Compound  Space group  Case  Method  Remark  Result  experimental value
AlP3N4  Pmm2  -  PBE+D3(BJ)  -  energy of formation 0.2 eV per atom  -
Na3SbO4  I-43m  -  r2SCAN  -  energy of formation -1.7 eV per atom  Na3SbO4 (phase not stated): formation enthalpy = -346.4 kcal/mol
BAl3As4  Amm2  Imm2 order  PBEsol  -  energy relative to the Amm2 order 0.000 meV/atom  -
ScBiAl2O6  R32  -  PBE  -  mean electron mass 0.50 electron masses  -
PbZn4SeTe4  R3m  -  r2SCAN  -  volume 30 Å³ per atom  -
LuFe2B2  I4/mmm  -  LDA (VWN)  -  net moment 0.5 μB per atom  -
MoVTe4  P-6m2  -  r2SCAN  doubtful: it includes the strain energy of another functional's geometry  energy of formation -0.3 eV per atom  -
CaGeBr5Cl  -  isolated sheet  LDA  -  electron affinity 5.8 eV  -
InS  -  isolated sheet, uniaxial ε = +1.2% along the shortest lattice translation  HSE06  -  calculated band gap 2.8 eV  -
InAlNSb  Cm  +2% biaxial strain in the (010) plane  LDA  -  volume 20 Å³ per atom  -
Sr2TiRuO6  P4/mmm  -  PBEsol  -  volume 12 Å³ per atom  -
GeY2Te4  I-4m2  -  PET-OMat-S (machine-learned potential)  -  energy of formation -1.0 eV per atom  -